DFT results

Within TPSSh, AlIn2PSbAs [Pm] (remark: doubtful: it includes the strain energy of another functional's geometry) is found to have a mixing enthalpy with respect to Pm In2AlPAs2 and Pm In2AlPSb2 of 3.866 meV per atom.